Simulation summary

| Formula | Symmetry | Case | Functional | Remark | ΔQ (+2/+1) [amu^½ Å] | Largest shift in atomic position between the relaxed +2 and +1 charge states [Å] |
|---|---|---|---|---|---|---|
| ordered Hf₀.₅Zr₀.₅O₂ | Pc, #7 | vacancy-magnesium pair (v_O–Mg_Hf), O site, CN = 2 Hf + 1 Zr, ⟨d⟩ = 2.11 Å, M = 0 μB (q = +2) and 1 μB (q = +1) | HISS | one charge is never the lowest (negative U) | 6.47 | 0.86 |